Computed values

La₄Cu₂O (101̄) (space group C2/m); r²SCAN+rVV10; surface energy: 1.02 J/m²
Sc₈As₆Se (space group Fm3̄m); DFT-r2SCAN; magnetic moment: 0.00 μB per atom
Ti2Re (space group P-3m1); the bands' velocities (r²SCAN, with PBEsol's spin-orbit correction); plasma energy in r2SCAN: 4.28 eV
Sn₃Te₄ (221) (space group Pm3̄m); DFT-r2SCAN; surface energy: 0.05 J/m²
InSn₂Te₃ (space group P3̄m1); DFT-r2SCAN; volume: 31.5 Å³ per atom
CsW(PO₄)₂ (space group C2/m); HSE06, on the structure from r²SCAN; electronic permittivity in HSE06: 2.92
Mg₂Pd₂Ga (space group C2/c); DFT-r2SCAN; formation energy: -0.61 eV per atom
GaCrF₆ (space group R3̄); r²SCAN+U; shear modulus: 48 GPa; Young's modulus: 105 GPa
Sc₄Mg₃Fe (001) (space group P4/mmm); DFT-r2SCAN; surface energy: 0.87 J/m²
Sc₂Zr₅O₁₃ (space group R3); DD-r²SCANH with spin-orbit coupling; calculated band gap: 6.15 eV
Ba₅Nb₄O₁₅ (space group P3̄m1); HSEsol; static dielectric constant: 56.9; vs measured: static permittivity 40 (ceramic, at 16 GHz)
SrMg2Sb2 (space group P-3m1), temperature: 300; Boltzmann equation in PET-OMat, on a structure that the potential relaxed and DFT didn't; mean lattice thermal conductivity at 300 K by the Boltzmann equation in a learned potential: 5.35 W/(m K); lattice thermal conductivity in its best direction at 300 K by the Boltzmann equation in a learned potential: 5.38 W/(m K); lattice thermal conductivity in its worst direction at 300 K by the Boltzmann equation in a learned potential: 5.29 W/(m K); ratio of the best direction's lattice thermal conductivity to the worst's at 300 K by the Boltzmann equation in a learned potential: 1.02; mean lattice thermal conductivity with one isotope of each element at 300 K by the Boltzmann equation in a learned potential: 5.42 W/(m K); mean width of the phonons, as a share of their frequency, at 300 K by the Boltzmann equation in a learned potential: 1.22 %